{"compound": "hexagonal BaGa5", "space_group": "P6/mmm, No. 191", "method": "GGA-PBEsol", "formation enthalpy [eV atom⁻¹]": -0.31}
{"compound": "Y5Ir4Ni", "space_group": "P4/mmm", "method": "BEEF-vdW", "remark": "doubtful: it includes the strain energy of another functional's geometry", "formation enthalpy [eV atom⁻¹]": -0.76}
{"compound": "cubic Ag3ZnIn8", "space_group": "Pm-3m, No. 221", "method": "PET-OMat-S (machine-learned potential)", "formation enthalpy [eV atom⁻¹]": -0.02}
{"compound": "HfZrNiGeSi", "space_group": "Cm", "method": "r²SCAN", "formation enthalpy [eV atom⁻¹]": -0.88}
{"compound": "tetragonal Sr2Cu", "space_group": "I4/mcm, No. 140", "method": "PET-OMat-S (machine-learned potential)", "formation enthalpy [eV atom⁻¹]": 0.00}
{"compound": "monoclinic Ba2ZnPAs", "space_group": "P21/m, No. 11", "method": "r²SCAN", "formation enthalpy [eV atom⁻¹]": -1.08}
{"compound": "monoclinic Hf2ZrTiTe8", "space_group": "C2/m, No. 12", "method": "N12", "remark": "doubtful: it includes the strain energy of another functional's geometry", "formation enthalpy [eV atom⁻¹]": -0.76}
{"compound": "monoclinic YZr5N6", "space_group": "C2/m, No. 12", "method": "r²SCAN+SOC", "remark": "doubtful: it includes the strain energy of another functional's geometry", "formation enthalpy [eV atom⁻¹]": -1.95}
{"compound": "Sr2BiI", "space_group": "R-3m", "method": "HSE", "formation enthalpy [eV atom⁻¹]": -1.42}
{"compound": "tetragonal GeSc2Te4", "space_group": "I-4, No. 82", "method": "GGA-PBEsol", "formation enthalpy [eV atom⁻¹]": -0.58}
{"compound": "hexagonal Sc6CuTeSe", "space_group": "P-6, No. 174", "method": "rMS-RPBEl", "formation enthalpy [eV atom⁻¹]": -0.68}
{"compound": "tetragonal SrAgCuGe2", "space_group": "I-4m2, No. 119", "method": "r²SCAN", "formation enthalpy [eV atom⁻¹]": -0.35}